Calculated properties

Calculations on tetragonal Ga2BiTe (P4/mmm) with PBEsol yield a bulk modulus of 56 GPa.

With r²SCAN, we obtain for monoclinic AgMnF5 (C2/c) a bulk modulus of 32 GPa.

Calculations on AlB2-type ThAl2 with r²SCAN yield a bulk modulus of 91 GPa.

Calculations on orthorhombic Nb5Al (Cmmm) with r²SCAN yield a bulk modulus of 167 GPa.

Calculations on Sc6Rh7Al16 (Fm-3m) with r²SCAN yield a bulk modulus of 139 GPa.

With r2SCAN+rVV10, we obtain for tetragonal Cu2MgSiSe4 (I-42m) a bulk modulus of 69 GPa.

Calculations on monoclinic dilead trioxide (P2_1/c) with r2SCAN+rVV10 yield a bulk modulus of 86 GPa.

Calculations on antiperovskite Sr3GeO (Pnma) with r²SCAN yield a bulk modulus of 49 GPa.

Calculations on monoclinic ordered Sr0.25Ca0.75O (C2/m) with r²SCAN yield a bulk modulus of 109 GPa.

Calculations on In2SnS (I-42d) with r2SCAN+rVV10 yield a bulk modulus of 46 GPa.

Calculations on ε-silver vanadium oxide with r²SCAN yield a bulk modulus of 90 GPa.

With r²SCAN, we obtain for rhombohedral Co8Rh15MoS32 (R-3m) a bulk modulus of 103 GPa.